Calculated properties

crystal & system & theory & remark & result \\
\hline
NH3 adsorbed on bare bixbyite-structured Y2O3(111) & associative (non-dissociative) adsorption at 0.52 nm⁻² & RPA+rSE@PBEsol//r2SCAN+rVV10 & not checked against measurements & adsorption energy (negative if bound) -0.96 eV \\
Co2(CO)8 adsorbate on a clean CoSi2(111) substrate ending in a Si/Co/Si trilayer & associative (non-dissociative) adsorption at 0.91 nm⁻² & rev-vdW-DF2 & not checked against measurements; at best metastable, as a reacted form is lower in r2SCAN+rVV10 & adsorption energy (negative if bound) -0.84 eV \\
SiH3(NiPr2) on θ-TaN(0001) with a full NH layer in place of the next N layer & associative (non-dissociative) adsorption at 1.12 nm⁻² & r2SCAN+rVV10 & not checked against measurements; an idealized termination & adsorption energy (negative if bound) -0.66 eV \\
SiHCl3 on Mo(110) & - & RPBE//rev-vdW-DF2 & the same calculation in rev-vdW-DF2 missed its lab check; some starts fell apart, so it may be short-lived & adsorption energy (negative if bound) 0.56 eV; formation energy (against HCl(g), SiH4(g) and H2(g)) -1.58 eV \\
(benzene)(1,3-cyclohexadiene)ruthenium adsorbed on TiN(111), with a full layer of O in the places of the next N, and H on one O in three & associative (non-dissociative) adsorption at 1.08 nm⁻² & vdW-DF2 & not checked against measurements; an idealized termination & adsorption energy (negative if bound) -0.80 eV \\
O2 adsorbed on Ir(111) precovered with 1.9 CH2CHCH2 per nm² & 1.03 nm² cell & optB88-vdW//rev-vdW-DF2 & the same calculation in rev-vdW-DF2 missed its lab check on clean surfaces & adsorption energy (negative if bound) -1.78 eV; change in adsorption energy from the clean surface (positive if weaker) -0.18 eV \\
SiI4 adsorbed on the (111) facet of NiSi2 with Si as the terminating layer & - & r2SCAN+rVV10//rev-vdW-DF2 & the same calculation in rev-vdW-DF2 missed its lab check; an adsorbate has partly split & adsorption energy (negative if bound) -0.74 eV; formation energy (against HI(g), SiH4(g) and H2(g)) -3.49 eV \\
H2S adsorbed on hydroxylated α-Al2O3(0001), with 15.3 bridging OH per nm² & coverage 0.73 per nm², intact & RPA@PBEsol//r2SCAN+rVV10 & not checked against measurements & adsorption energy (negative if bound) -0.26 eV \\